| crystal | system | functional | remark | Bader charge on the attacked Zr atom [e] | Bader charge q(O) of the leaving atom [e] | Bader charge of the molecule-derived O [e] | QTAIM charge of the transferred H atom [e] |
|---|---|---|---|---|---|---|---|
| a-ZrO2 | reaction Zr-O + CH3OH → Zr-OCH3 + H-O of one molecule with one Zr-O bond, saddle-point configuration, one Zr–O bond (2.02 Å) picked for low saddle-point energy, attacked Zr bound to 6 O, leaving O shared by 3 Zr, angles of 130° and 132° with this bond | r2SCAN+rVV10 | a learned potential made the glass; other bonds change too; the attacked bond doesn't fully break | 2.64 | -1.36 | -1.23 | 0.61 |